First-principles data

TaVC2 in P-3m1 by MACE-MPA-0 (machine-learned potential) → elastic stiffness c44 169.7 GPa, Poisson's ratio (Voigt–Reuss–Hill average) 0.282, vL (polycrystal) 7.363 km/s, shear sound speed (polycrystalline) 4.058 km/s, Debye temperature derived from elastic moduli 613.7 K